With r2SCAN+rVV10, we obtain for amorphous Hf0.87Lu0.13OxNy (N/(N+O) = 0.31) (remark: a learned potential made the glass; this method failed its lab check; its conductivities tend to be low) a Allen-Feldman thermal conductivity at 300 K of 0.806 W/(m K) and a thermal diffusivity at 300 K of 0.328 mm²/s.
With r²SCAN, we obtain for amorphous Si71Al15B14 oxide (remark: a learned potential made the glass) a static dielectric constant of 3.925.
Calculations on amorphous Si0.7Ca0.24B0.06OxNy (N/(N+O) = 0.68) with r2SCAN+rVV10 (remark: a learned potential made the glass) yield a harmonic heat capacity (100 K) of 0.223 J/(g K), a harmonic heat capacity (150 K) of 0.373 J/(g K), a harmonic heat capacity (200 K) of 0.503 J/(g K), a harmonic heat capacity (250 K) of 0.613 J/(g K), a harmonic heat capacity (300 K) of 0.705 J/(g K) and a harmonic heat capacity (400 K) of 0.841 J/(g K).
With HSE, we obtain for a C_{N} center in amorphous Hf0.1818Si0.1818N0.1818O0.4545 (remark: this method missed its lab check in oxides; a learned potential made the glass) a standard deviation over sites of the vertical level above valence band (charge +2 to +1) of 0.30 eV, a standard deviation over sites of the vertical level above valence band (charge +1 to +2) of 0.42 eV, a standard deviation over sites of the vertical level above valence band (charge 0 to +1) of 0.15 eV, a standard deviation over sites of the vertical level above valence band (charge 0 to -1) of 0.33 eV and a standard deviation over sites of the vertical level above valence band (charge -1 to 0) of 0.24 eV.